| Crystal | Space group | Functional | Remark | Result |
|---|---|---|---|---|
| NaBaAgSnS₄ | I-4 | PBEsol | - | static εr 12 |
| magnesium tin telluride Mg₂SnTe₃ | P-3m1 | PBEsol | - | mean atomic volume 28 Å³ per atom |
| intermetallic Ni₂Cu₄Al₇Sn | Pm | MACE-MPA-0 (machine-learned potential) | without LO-TO splitting | highest-frequency Γ mode without LO–TO splitting 345 cm^-1 |
| Cu₂CdSiS₄ | C2 | r2SCAN | - | ΔE relative to the I-42m configuration 20.12 meV/atom |
| CaO₆Br₂ | C2/c | PBEsol | - | bulk modulus 32 GPa |
| Al₂GeS | I-42d | r2SCAN | - | mean atomic volume 22 Å³ per atom |
| Ba₅Sb₂OTe | P4/mmm | PBEsol | without LO-TO splitting | highest-frequency Γ mode without LO–TO splitting 227 cm^-1 |
| strontium tin fluoride Sr₂SnF₈ | C2/m | PET-MAD-S 1.6+D3(BJ) (machine-learned potential) | - | Hill shear modulus 23.33 GPa; E_VRH 62.12 GPa; Poisson's ratio from the Hill-averaged bulk and shear moduli 0.331; isotropic aggregate VP 4.636 km/s; polycrystalline transverse sound velocity 2.330 km/s; Debye temperature derived from elastic moduli 310.9 K |
| CoPS | Pca2₁ | mBEEF | - | median photon energy hν for optical transitions 3.920 eV |
| IrRh3 | Pm-3m | r2SCAN | - | calculated bandgap 0.0 eV |
| Pb6S5Se | C2/m | SevenNet-l3i5 (machine-learned potential) | without LO-TO splitting | highest-frequency Γ mode without LO–TO splitting 212 cm^-1 |
| Cs2FeH4 | I4/mmm | PBEsol+SOC | - | magnetic moment 0.3 μ_B/atom |